First-principles data

CH2NH2* → CH2NH* + H* on Mo(321)
functional: non-spin-polarized r2SCAN+rVV10//rev-vdW-DF2 in VASP
remark: the same calculation in rev-vdW-DF2 missed its lab check; these minima needn't be the lowest
forward barrier from the local minimum just before the transition state: 1.007 eV
reverse barrier from the local minimum just after the transition state: 0.814 eV

elementary step CH3C(O)2CHC(CH3)O* + * → CH3C(CH)O* + CH3C(O)O* on Ru(0001)
functional: non-spin-polarized r2SCAN+rVV10//rev-vdW-DF2
remark: the same calculation in rev-vdW-DF2 missed its lab check; these minima needn't be the lowest
forward barrier from the local minimum just before the transition state: 0.205 eV
reverse barrier from the local minimum just after the transition state: 1.584 eV

reaction AlH2(acac)* → AlH(acac)* + H* on Ir(111), acac: acetylacetonate
functional: non-spin-polarized r2SCAN+rVV10//rev-vdW-DF2
remark: the same calculation in rev-vdW-DF2 missed its lab check; these minima needn't be the lowest
forward barrier from the local minimum just before the transition state: 0.100 eV
reverse barrier from the local minimum just after the transition state: -0.001 eV

reaction cyclo[CH(SiH3)CHCHCHCH]* → (Cp)* + SiH3* on CsCl-type RuSi(110)
functional: non-spin-polarized r2SCAN+rVV10//rev-vdW-DF2
remark: the same calculation in rev-vdW-DF2 missed its lab check; these minima needn't be the lowest
forward barrier from the local minimum just before the transition state: 1.040 eV
reverse barrier from the local minimum just after the transition state: 0.254 eV

reaction CO* → C* + O* on TiN(100)
functional: non-spin-polarized r2SCAN+rVV10//rev-vdW-DF2
remark: the same calculation in rev-vdW-DF2 missed its lab check; these minima needn't be the lowest
forward barrier from the local minimum just before the transition state: 0.899 eV
reverse barrier from the local minimum just after the transition state: 0.612 eV